Crystal & System & Method & Remark & Barrier height ΔE‡ above the adsorbed pre-reaction complex [eV] & E(TS) − E(separated reactants) [eV] & Activation energy of the reverse reaction [eV] \\
\hline
α-cristobalite SiO2(101) with 4.9 single silanols per nm² & etch step (*CH2)(*O)2SiF + CH3F(g) → (*CH2)(*O)SiF2 + *OCH3 (CH3F breaking the Si-O back bond; CH2 in place of one of the site's O neighbours), 1.63 nm² cell & HSE06-D3(BJ)//r²SCAN+rVV10 with a ωB97M-V cluster correction & r2SCAN+rVV10 missed its lab check on barriers; a lower path may exist & 3.50 & 3.11 & 2.23 \\